Computed values

the surface reaction ZrCl4* + AlH3* → AlH3Cl* + ZrCl3* on Al-terminated D0_23-ZrAl3(110) was studied in rev-vdW-DF2, where its Zr-Cl separation at the saddle point for the dissociating bond equals 3.71 Å, its TS Cl···Al distance (bond formation) equals 2.30 Å, its magnitude of the imaginary frequency at the transition state in the rigid-slab approximation equals 55 cm^-1, its net QTAIM charge on the adsorbate in the transition state equals -2.24 e and its zero-point energy correction to the forward activation energy equals -0.01 eV.